Computed values

| formula | system | functional | remark | IR band intensity per simulation cell (sum over both field directions parallel to the surface) [km/mol] |
|---|---|---|---|---|
| Q³ α-cristobalite SiO2(101) surface (4.9 SiOH nm⁻²) | band of the O-H stretch of weakly hydrogen-bonded OH bonded to Si (one mode per cell) at the reacting site after the step O-SiMe3* + AlMe2(OiPr) → O-AlMe(OiPr)* + SiMe4 (earlier: SiMe3(NMe2) binds at O-H and loses NMe2 as HNMe2), A_cell = 1.6 nm² | PBEsol | not checked against measurements; the product may have lower forms; rough, from few k-points | 680 |